Computed values

We ran HSE06+D3(BJ) on GeBiTe2Se [C2] (+1% biaxial strain in the (001) plane, other dimensions held) and found that its calculated minimum direct band gap is 0.480 eV, its E(ε) − E(0) is 1.751 meV/atom and its average in-plane normal stress (+ tensile, − compressive) is 0.916 GPa. We ran r²SCAN on CoAl3 [P4/mmm] (on the lattice of TiAl3) and found that its mean nearest-neighbour distance is 2.573 Å and its average of the 12 shortest interatomic distances from the Co site is 2.596 Å. When Mn2FeZn [P4/mmm] is calculated with BEEF-vdW (remark: without LO-TO splitting), the highest Γ-point phonon frequency is 309 cm^-1. We ran r²SCAN on Sc4ZrO4 [I4/m] and found that its room-temperature resistivity is 53.9 μΩ cm. When LiYSe2 [P4/mmm] is calculated with HSE06, the calculated minimum direct band gap is 1.019 eV. We ran r²SCAN on Ga4AlN5 [R3m] and found that its minimum optical phonon frequency ω_min at the Γ point (imaginary modes negative) is 91.65 cm^-1. When SeO2 [P212121] is calculated with PBEsol (remark: without LO-TO splitting), the highest Γ-point phonon frequency is 912 cm^-1. When GaAl4As2P3 [I-4m2] is calculated with r²SCAN, the bulk modulus B is 85 GPa. When HfCoZn [Cmcm] (+1.5% uniaxial strain along [100], other dimensions held) is calculated with SevenNet-l3i5 (machine-learned potential), the E(ε) − E(0) is 2.026 meV/atom and the uniaxial normal stress (compression negative) is 2.840 GPa. When Rh2Cu3 [R-3m] is calculated with HSE03, the minimum optical phonon frequency ω_min at the Γ point (imaginary modes negative) is 66.76 cm^-1. We ran PBEsol on Ba2FeH6 [Fm-3m] and found that its calculated bandgap is 0.92 eV. We ran PBEsol on Ta3WCo2 [Fmm2] (+1.5% biaxial strain in the (001) plane) and found that its electronic DOS in a window of about ±0.2 eV centered on the Fermi energy is 0.846 states/eV per atom, its E(ε) − E(0) is 6.966 meV/atom and its average in-plane normal stress (+ tensile, − compressive) is 5.048 GPa. When Sr2IrH5 [I4mm] is calculated with HSE06, the calculated bandgap is 1.20 eV. When Hg2Zn3S5 [R3m] is calculated with Stillinger-Weber (force field), the bulk modulus B is 87 GPa. We ran r²SCAN on ZnSnAsSb [R3m] and found that its minimum optical phonon frequency ω_min at the Γ point (imaginary modes negative) is 43.29 cm^-1, its directionally averaged lattice thermal conductivity κL at 300 K is 10.40 W/m-K, its lattice contribution to the thermal conductivity normal to the c axis at 300 K is 12.76 W/m-K, its κph ∥ c at 300 K is 5.684 W/m-K and its isotropic average of the lattice thermal conductivity tensor at 300 K in the absence of isotopic disorder is 10.67 W/m-K. We ran LDA on LuZrTi4Co6 [I4/mmm] (remark: doubtful: it includes the strain energy of another functional's geometry) and found that its E_form is -0.34 eV atom⁻¹.